polar o-Hf0.5Zr0.5O2 with 3.12% of the cations replaced by Zn and 1.56% of the O sites left vacant as compensation, (001) film at +2% biaxial strain, one quasi-random Zr16Hf15ZnO63 cell, lowest unconstrained path found for polarization reversal in 32 formula units
functional: HSE06 on r²SCAN+rVV10 geometries
remark: not checked against measurements; the path passes a structure below both polar states; its saddle is one of uniform reversal
switching barrier: 9.8 meV per formula unit

Pca2₁ HfO2 with 6.25% Al on cation sites and 3.12% H on anion sites, stress-free, one quasi-random Hf30Al2O62H2 cell, uniform polarization reversal with oxygen crossing the cation planes, through Pbcm
functional: PBEsol
remark: not checked against measurements
switching barrier: 165.7 meV per formula unit
energy of the reversed state relative to the start, with the dopants left in place: 35.5 meV per formula unit
spontaneous polarization (half the charge switched along c): 73.3 μC/cm²

wurtzite ZnS with 41.7% Mg on the cation sublattice, stress-free, one quasi-random Zn28Mg20S48 cell, uniform polarization reversal through the layered hexagonal structure
functional: HSE06 on r²SCAN+rVV10 geometries
remark: not checked against measurements
switching barrier: 228.7 meV per formula unit

wurtzite Al0.75Sc0.25N with Hf on 6.25% of the cation sites and compensating vacancies on 2.08% of the cation sites, (0001) film at -1% biaxial strain, one quasi-random Al32Sc12Hf3N48 cell, uniform polarization reversal through the layered hexagonal structure
functional: HSE06 on r²SCAN+rVV10 geometries
remark: not checked against measurements
switching barrier: 255.2 meV per formula unit